titanium-doped tetragonal-phase Hf0.5Zr0.5O2 (P42/nmc), doping level 6.25% of cation sites, film constrained in plane to the (111) net of the polar phase, biaxially strained by +1%, own lowest-energy orientation, alloy modeled by one Hf15Zr15Ti2O64 SQS
functional: LDA
remark: the same calculation in r2SCAN+rVV10 missed its lab check
energy relative to the polar Pca21 film: 29.8 meV per formula unit

cyclo[C(CHC)CCHCHCH] adsorbed on Ru(0001)
functional: rev-vdW-DF2
remark: this method missed its lab check
formation energy (against CH4(g) and H2(g)): 6.74 eV

alpha-quartz SiO2, Al-on-Si substitution next to the Cu interstitial, charge 0, C1 symmetry, local vibrational mode: the only one, mostly of atoms other than the defect's Al, in a phonon gap
functional: r²SCAN
share of the mode's kinetic energy (on an O 1.78 Å from the defect's Al): 0.47
share of the mode's kinetic energy (on a nearby Si, the higher in share of 2 such): 0.20
share of the mode's kinetic energy (on an O 1.77 Å from the defect's Al): 0.14
share of the mode's kinetic energy (on a nearby Si, the lower in share of 2 such): 0.07

trimethylindium adsorbed on clean TiN(100), associative (non-dissociative) adsorption at 0.86 nm⁻²
functional: r2SCAN+rVV10
deformation energy of the surface: 0.11 eV
deformation energy of the adsorbate: 0.30 eV
interaction energy of the deformed adsorbate and surface: -1.89 eV
nonlocal dispersion term of the adsorption energy: -0.54 eV